formula	space group	case	method	remark	result
C	Fd-3m	ordered alloy with N on 1 of 16 C sites, neutral C15N cell of symmetry R3m, in shear on (111) along [11-2], other stresses relaxed	DFT (r2SCAN)	the cell distorts with no load, and only one orientation of that was followed	true stress in shear at 9.6% strain 33.6 GPa
gaseous MgCp(SMe)	-	name: (cyclopentadienyl)(methanethiolato)magnesium	ωB97M-V//ωB97X-D3(BJ)	-	positive-ion energy change on relaxing from the neutral's geometry -0.20 eV
a 6-atom Al cluster on Cu(100)	-	lowest heaped or upright form	r²SCAN+rVV10	-	d_min(Al-Al) in the cluster 2.61 angstrom; min. distance to a surface copper atom 2.38 angstrom; total Bader charge of the cluster 4.15 e; net Hirshfeld spin moment of the cluster 0.0 Bohr magnetons; metal–support adhesion energy of the whole cluster, with the free cluster held in its adsorbed shape (positive if bound) 12.51 eV
the gas-phase dissociative electron attachment e⁻ + WH2Cl4 → WH2Cl3⁻ + Cl	-	-	ωB97M-V//ωB97X-D3(BJ)	not checked against measurements	reaction threshold energy from thermochemistry at 0 K 0.17 eV
polar orthorhombic (Pca21) HfO2 with Gd on 6.25% of the cation sites and Nb on 6.25% of the cation sites	-	fully relaxed (zero stress), one Hf28Gd2Nb2O64 SQS realization, single ferroelectric domain, Voigt axes 1 ∥ long lattice vector and 3 ∥ P counted from fluorite	DFT (PBEsol)	not checked against measurements	second-order elastic constant C11 370 GPa; second-order elastic constant C22 386 GPa; second-order elastic constant C33 373 GPa; second-order elastic constant C23 128 GPa; second-order elastic constant C13 114 GPa; second-order elastic constant C12 146 GPa
amorphous gallium zinc oxide with an atomic Ga:Zn ratio of 1:2	-	Zn atom (bonded to 4 O; 3.91 Å from the defect) at an O vacancy (charge 0; the missing O was bonded to 2 Ga and 1 Zn; nearest metals Ga at 1.6 Å, Ga at 1.6 Å, Zn at 2.9 Å, Zn at 3.4 Å and Zn at 3.4 Å)	DFT (r2SCAN)	such values missed their lab check; a learned potential made the glass; includes a lasting rearrangement of the glass	⁶⁷Zn quadrupolar coupling constant C_Q -20.3 MHz; asymmetry parameter η of the electric field gradient tensor 0.79
low-density amorphous InGaZnO4 (4.75 g/cm³)	-	O atom (bonded to 2 In, 1 Ga and 1 Zn at 1.92 to 2.25 Å), quenched, defect-free, sample ID 4	r²SCAN with semicore states	such values missed their lab check; a learned potential made the glass	¹⁷O quadrupole coupling constant (C_Q) 2.48 MHz
RuI* on Al-terminated RuAl(100)	-	-	r²SCAN+rVV10//rev-vdW-DF2	the same calculation in rev-vdW-DF2 missed its lab check	formation energy E_f with respect to solid ruthenium and gaseous HI and H2 -0.62 eV
gas-phase conversion of SiH(CH3)3 to SiH(CH3)2(OCH3) via protonolysis by CH3OH with release of CH4	-	-	PBE0-D3(BJ)//ωB97X-D3(BJ)	-	heat of reaction ΔH at 298 K -98.7 kJ mol⁻¹
free-standing (011) slab of polar orthorhombic (Pca21) HfO2 with 8 cation layers	-	polarization along c, H2O adsorbed on both sides, 1 per side per 37 Å² surface cell	r²SCAN+rVV10	not checked against measurements	average bond length of 3-fold coordinated O at the positive polar surface 2.11 angstrom; mean Bader partial charge on oxygen atoms bridging 3 cations at the face toward which the polarization points -1.31 e; mean bond distance of OH with 1 neighboring cation at the surface with positive polarization charge 2.01 angstrom; mean q_Bader of OH bound to 1 cation (P+ surface) -0.67 e; mean length of the bonds from OH to its 2 coordinating metal ions at the positive polar termination 2.18 angstrom; ⟨q_Bader⟩ for OH coordinated by 2 cations on the positive polar face -0.70 e
hexagonal gallium mononitride	P63mc	wurtzite, uniaxial tension along [10-11], all other stress components relaxed	DFT (r2SCAN)	-	lowest phonon frequency at 17.5% tensile strain (small-supercell wavevectors, translational modes excluded, negative if imaginary) 1.77 THz
aqueous conversion of [Hg(C2H8N2)(H2O)3]²⁺ (distorted square pyramidal, singlet, ligand bound by 2 amine N) to [Hg(C2H9N2)(OH)(H2O)]²⁺ (T-shaped, singlet, ligand bound by 1 amine N, protonated at amine N)	-	balanced by liquid water; ligand, in any protonation state: ethylenediamine	PBE0-D3(BJ)/SMD//B3LYP-D4 with no outer waters	not checked against measurements	standard free energy change ΔG° at 25 °C -24.3 kJ mol⁻¹